Simulation summary

When the recoil ejection of SiO3 from the surface of (10-10) surface of β-phase Si3N4, originally clean, then O-substituted (2 N replaced by 3 O, 3.0 per nm²) (kick along the outward normal to the group SiO3 as a whole with ligands that it shared with its neighbours, which has 1 Si-N and 3 O-Si bonds to the surface and whose Si lies 1.04 Å below the highest atom, 1.32 nm² cell at 0 K, one trajectory after a recoil of 27.13 eV) is calculated with r2SCAN molecular dynamics, the normal component of the SiO3 kinetic energy after 6.58 fs is 23.27 eV, the normal component of the SiO3 kinetic energy after 13.52 fs is 17.45 eV, the normal component of the SiO3 kinetic energy after 22.25 fs is 12.52 eV, the normal component of the SiO3 kinetic energy after 31.61 fs is 9.67 eV, the normal component of the SiO3 kinetic energy after 42.15 fs is 8.08 eV and the normal component of the SiO3 kinetic energy after 52.75 fs is 7.06 eV.